Calculated properties

AM05 predicts that the hafnium oxide HfO2 in No. 137 (remark: doubtful: the result may have an error that comes from the set-up or the analysis) has an effective mass of electrons of 0.80 m_e.
LDA+SOC predicts that Au in Fm-3m has a density of states within about 0.2 eV of the Fermi energy of 0.300 states/eV per atom and an avg. Fermi velocity vF of 12.84 10⁵ m/s.
mBJ gives Na4ZrCO6 in No. 5 an effective mass of electrons of 2.04 m_e.
rVV10 gives Cu2HgSiO4 in P-3m1 a calculated energy gap of 0.00 eV.
HSEsol gives Cr4OS3Cl4 in Pmm2 a calculated energy gap of 1.39 eV.
PET-OMAD-S (machine-learned potential) predicts that Ti2HfCN2 in No. 44 (-0.5% strain applied along the [100] axis) has a strain-induced change in total energy of 0.329 meV atom⁻¹ and a uniaxial stress (+ tensile, − compressive) of -2.049 GPa.
DFT (PBE) predicts that In4PAs2Sb in No. 38 has a lowest optical-branch frequency at the BZ center (negative for an imaginary mode) of 33.19 cm^-1.
PBE0@PBE gives Ca4HfO6 in R-3c a calculated energy gap of 6.34 eV.
r²SCAN+D3(BJ)-ATM predicts that ScIn2AlN4 in Pmm2 has a cell volume per atom of 11.2 Å³ per atom.
SevenNet-l3i5 (machine-learned potential) gives the lead germanide PbGe7 in No. 25 (remark: without LO-TO splitting) a highest-frequency Γ mode without LO–TO splitting of 226 cm^-1.
Tersoff (force field) gives ordered Ge0.375Si0.625 in No. 8 (under 8 GPa pressure) a cell volume per atom of 19.4 Å³ per atom.
DFT (PBE) predicts that the hafnium titanium nitride Hf2Ti5N7 in No. 71 has a calculated energy gap of 0.00 eV.
DFT (PBE) gives the lead zirconium tin oxide Pb2ZrSnO6 in No. 160 (ε_biax = +0.8% in the (0001) plane) a calculated Eg (direct) of 2.995 eV.
GFN1-xTB (tight binding) predicts that the tungsten molybdenum rhenium sulfide WMo2ReS8 in No. 25 (-0.75% strain applied along the [001] axis) (remark: doubtful: it relaxed to a cell whose proportions differ from the given one's by over 8%) has a cell volume per atom of 17.4 Å³ per atom.
DFT (PBEsol) predicts that Sr2Y2CP2 in No. 187 (+1.5% strain applied along the [1-100] axis) has a lattice parameter along the a axis of 4.170 Å, a lattice parameter c of 12.38 Å, a density of 3.849 g cm⁻³, a mean distance to the closest neighbouring atom of 2.722 Å, a minimum first-shell distance around Y of 2.389 Å and a distance from Y to its farthest first-shell neighbor of 2.919 Å.
SevenNet-l3i5 (machine-learned potential) predicts that MgZnSe2 in R3m has a formation energy of -0.97 eV atom⁻¹.
DFT (LDA) gives a 2D sheet of ordered GeS0.5Se0.5 (+1.2% equibiaxial in-plane strain) (remark: doubtful) an electron affinity χ of 3.62 eV.
DFT (LDA) gives SiC in No. 194 a formation energy of 0.44 eV atom⁻¹. Experimentally, SiC (phase not stated) has a formation enthalpy of -65.3 kJ/mol, or -0.338 eV/atom (298 K, marked uncertain).
SevenNet-l3i5 (machine-learned potential) predicts that ordered Hg0.5Mg0.5Se in No. 156 (P3m1 ordered phase, 38% dissimilar pairs) has an energy relative to the ordered P63mc structure of -10.02 meV atom⁻¹.
DFT (PBEsol) predicts that alpha-Ta2C (ε_biax = -1.5% in the (0001) plane) has a strain-induced change in total energy of 11.56 meV atom⁻¹ and an average in-plane stress (tensile positive) of -9.074 GPa.
MACE-MPA-0 (machine-learned potential) gives stannite-type Cu2ZnSiSe4 a cell volume per atom of 21.9 Å³ per atom.
DFT (PBE) gives K3TeF in No. 221 ((001)-plane biaxial strain: +2.4%, cell clamped out of plane) a calculated energy gap of 2.32 eV.
DFT (LDA) gives GeSi2O6 in No. 5 (remark: doubtful: it includes the strain energy of another functional's geometry) a formation energy of -2.62 eV atom⁻¹.
HSE03 gives the barium calcium fluoride BaCa2F6 in No. 164 a calculated Eg (direct) of 8.874 eV.